DFT results

Crystal & Symmetry & measured & Method & Formation energy per atom [eV atom⁻¹] \\
\hline
ZnWN$_2$ & R3m & - & HSE06 & -0.32 \\
Co4Si7P & P-43m & - & r2SCAN & -0.39 \\
Sc$_2$NS & R$\bar{3}$m & - & r2SCAN & -2.10 \\
Ca(OF2)2(PF6)2 & P-1 & - & r2SCAN+rVV10 & -2.23 \\
Sc2OsB2 & Cmmm & - & r2SCAN & -0.65 \\
Rb$_{20}$Ge$_5$O$_4$ & I222 & - & r2SCAN & -0.58 \\
Na2Mg2N & R-3m & - & r2SCAN & -0.31 \\
Na$_4$Pd$_2$O & I4/mmm & - & r2SCAN & -0.55 \\
TiO$_2$-OI & - & formation enthalpy -941.8 kJ/mol (brookite, 298 K) & HSE06 & -3.12 \\
Nb$_3$VB$_8$ & P6/mmm & - & r2SCAN & -0.75 \\
Sn$_2$SbAs & R$\bar{3}$m & - & r2SCAN & 0.01 \\
KLiTe & P6$_3$/mmc & - & HSE06+D3 & -1.21 \\